transition-state theory on ωB97M-V//r2SCAN+rVV10 run on amorphous HfO2 with 6.7 OH per nm², reaction HfCl4 → HfCl3* + Cl* at a full inhibitor layer of 2,2,6,6-tetramethyl-3,5-heptanedione (enol) (bound by Hthd + OH* → C11H19O2* + H2O; 1.7 per nm²), less one molecule per cell,, 1.19 nm² cell, gas at 10 Pa (remark: not checked against measurements; one patch of a glass that a learned potential made; the product can fall back, so it assumes a further step that takes 1 s; with estimated vibrations) finished: log10 of the net rate per site in s⁻¹ at 150 °C, for this reaction in the absence of competing ones = 1.8, log10 of the net rate per site in s⁻¹ at 250 °C, for this reaction in the absence of competing ones = 1.6, log10 of the net rate per site in s⁻¹ at 350 °C, for this reaction in the absence of competing ones = 1.5
harmonic transition-state theory on optB88-vdW//rev-vdW-DF2 run on the reaction CH3C(C)C* → CH3CC* + C* on Rh(111) (remark: the same calculation in rev-vdW-DF2 missed its lab check on barriers) finished: log₁₀ of the forward rate constant kf (s⁻¹) at 200 °C = 2.7, log₁₀ of the forward rate constant kf (s⁻¹) at 300 °C = 4.6, log₁₀ of the forward rate constant kf (s⁻¹) at 400 °C = 6.0, log10 kb (s⁻¹ per site, unit coverages) at 300 °C = 4.5